PBE0@PBE gives Mg2C (Fm-3m) (-1.2% uniaxial strain along [001]) a calculated smallest direct gap of 2.936 eV.
In experiments on Na3Sb (hexagonal, Na3As type, P63/mmc), the band gap is 1.1 eV (n-type). GW (G₀W₀@PBE) predicts that cubic trisodium antimonide has a calculated smallest direct gap of 1.105 eV.